Simulation summary

According to r²SCAN+rVV10 in VASP, SiCl4 on wurtzite-type ZnO(10-10) bearing 3.0 singly coordinated OH, 3.0 bridging OH and 3.0 molecular H2O per nm² (non-dissociative adsorption, θ = 0.75 nm⁻²) (remark: not checked against measurements; partly dissociated, with a bond stretched by over 18%; at best metastable, as a reacted form is lower in r2SCAN+rVV10; a bond of the surface opens) has a ΔE_ads (negative means binding) of -0.85 eV.

At the HSE06 on r²SCAN geometries level, an O atom (bonded to 2 In, 1 Ga and 1 Zn; 2.36 Å from the defect) at an O vacancy (charge 0; the missing O was bonded to 2 In and 1 Ga; nearest metals In at 1.9 Å, In at 2.0 Å, Ga at 2.9 Å, Zn at 3.9 Å and Zn at 4.0 Å) in low-density a-InGaZnO4 (ρ = 5.53 g/cm³) (remark: such values missed their lab check; a learned potential made the glass; the sign means little, as η is near 1) shows an oxygen-17 quadrupolar coupling C_Q of -2.88 MHz.

At the rev-vdW-DF2//r²SCAN+rVV10 level, the ligand transfer O* + SO2Cl2 → O-SO2Cl* + Cl*, which hands Cl to a top Ti atom (originally bonded to 5 O) on clean (101) surface of anatase TiO2 (lateral cell area of 1.55 nm²) (remark: not checked against measurements) shows an E_a from the adsorbed state of 1.10 eV, a saddle-point energy relative to the separated reactants of 0.58 eV, a reverse activation energy of 1.82 eV and a largest cumulative energy rise between any state and a later one on the reaction pathway of 1.10 eV.

According to r²SCAN+rVV10, the etch step *InF + HCl(g) → *InF-Cl + H (on 1 O) (HCl splitting its H-Cl bond) on fluorinated bixbyite In2O3(111), with 3.4 bridging F per nm² (at a site with one In that starts bonded to O at 2.15, O at 2.16, O at 2.20, O at 2.25, O at 2.27 and F at 2.28 Å, 1.78 nm² cell) has a vacuum-referenced highest occupied eigenvalue of the slab prior to the step of -7.26 eV and an E_LUMO (slab, before reaction, vs. vacuum) of -5.52 eV.

At the r2SCAN level, dissolved Cr in Al3Sc in Pm-3m (rich limits set by the pure elements or spontaneous vacancies, ignoring other compounds) (remark: this method missed its lab check) shows an activation energy for Al-vacancy-mediated diffusion at equilibrium under Al-rich conditions, referenced to the most stable site of 3.41 eV and an activation energy for Al-vacancy-mediated diffusion at equilibrium under Sc-rich conditions, referenced to the most stable site of 2.09 eV.

At the r²SCAN molecular dynamics level, one impact of a neutral 5 eV H atom on bare Si(100), with buckled dimers (p(2×2)) (incident along the normal, on a line that passes 1.79 Å from Si at the top and 0.84 Å from Si 1.4 Å below the top, slab at 0 K) (remark: not checked against measurements; the total energy wasn't well conserved; the slab is thin for this impact; one trajectory, not a mean) shows a kinetic energy of the transmitted H of 2.36 eV and a share of its energy that the transmitted H keeps of 47.3 %.

According to rev-vdW-DF2//r²SCAN+rVV10, the reaction Hf(hfac)2* + F* + Hhfac(g) → Hf(hfac)3* + HF(g) at a top Hf atom (originally bonded to already come out onto the surface, 6.3 Å from its site, and has 6 F) on fluorinated m-HfO2(-111) with 18.3 F/nm² (1.31 nm² cell of a rebuilt version of the surface) (remark: not checked against measurements; crowded by its periodic images; the surface has many rebuilt forms, and lower ones may exist; the surface is metastable, as it has a lower form) has a reaction energy of ligand uptake of 0.60 eV.

According to r²SCAN+rVV10, the reaction MoF6 → MoF5* + F* at a full inhibitor layer of butanethiol (bound by BuSH → C4H9* + S* + ½ H2; 2.7 per nm²), less one molecule per cell, on bare W(110) surface (lateral cell area: 1.48 nm²) (remark: not checked against measurements; from a constrained structure, not a true saddle) has a ΔE‡ relative to the separated reactants of -3.64 eV and an E_TS(inhibited) − E_TS(uninhibited), each at its best site of -0.40 eV.